DFT results

DFT-HSE06 predicts that the (001) surface plane of perovskite BaHfS3 (3.5 Å film) has a CBM depth below vacuum of 3.7 eV.
vdW-DF2 predicts that a nanosheet of Tl2ReBr6 in C2/m (2 layers) (remark: not the ground state) has a CBM depth below vacuum of 5.3 eV.
HSEsol gives the (001) surface plane of Ca2MgO3 in Immm (4.9 Å film) a CBM depth below vacuum of 1.3 eV.
DFT-r2SCAN gives the (100) surface plane of Pb2Cd2SnSe5 in R-3m (10.7 Å film) a CBM depth below vacuum of 4.1 eV.
DFT-r2SCAN predicts that the (010) surface of NaGaO2 in Pna21 (3.6 Å film) has a CBM depth below vacuum of 2.9 eV.
DFT-r2SCAN gives the (010) surface of BeHg4Te5 in Cm (4.5 Å film) a CBM depth below vacuum of 3.6 eV.
DFT-HSE06 gives the (11-20) surface plane of ordered Mg0.25Hg0.25Zn0.5S in R3m (9.8 Å film) a CBM depth below vacuum of 3.6 eV.
rMS-RPBEl predicts that the V_{At}⁰ defect (next to 1 Mg and 2 Sn) in a sheet of MgSnAt4 (36-atom cell) has a CBM depth below vacuum of 3.9 eV.
DFT-PBEsol predicts that a slab cut parallel to the (100) plane of Ba2CdB2O6 (about 8 Å thick, with Pb for the outermost Ba) has a CBM depth below vacuum of 3.0 eV.
EV93 predicts that a nanosheet of HfSnPtS6 in P312 (2 layers) has a CBM depth below vacuum of 4.4 eV.
r²SCAN+D3(BJ) gives the (110) surface plane of LiBi3O4At2 in Amm2 (5.9 Å film) a CBM depth below vacuum of 3.1 eV.
DFT-PBEsol predicts that the (100) surface plane of SrSiAs2O8 in C2/m (3.9 Å film) has a CBM depth below vacuum of 5.6 eV.